At the r2SCAN meta-GGA level, BiNbO4 (C2/c) shows an energy of formation of -2.3 eV/atom.
At the r2SCAN meta-GGA level, LaPdGe (Pnma) shows a density of 7.94 g/cm³, an energy above competing phases of 50 meV/atom, a cohesive energy of 4.94 eV/atom and a states at Fermi level of 0.90 per eV per atom.
At the r2SCAN meta-GGA level, LiTlO (Pmmn) shows a hole mass in the heaviest direction of 10.83 mₑ, a holes' distance to the next band at their edge of 0.81 eV, an electrons' least distance to the next band, among the states near their edge of 0.30 eV, a holes' least distance to the next band, among the states near their edge of 0.70 eV and a mean hole mass within the layers in r2SCAN of 4.42 mₑ.
At the r2SCAN with spin-orbit coupling level, trigonal ordered Mg0.5Zn0.5O2H2 (P-3m1, No. 164) shows a spin splitting at the valence edge in r2SCAN of 0.000 meV, a Rashba coefficient of the valence edge in r2SCAN of 0.00 eV Å, a spin splitting at the conduction edge in r2SCAN of 0.000 meV, a Rashba coefficient of the conduction edge in r2SCAN of 0.00 eV Å and a valley splitting of the valence edge in r2SCAN of 0.000 meV.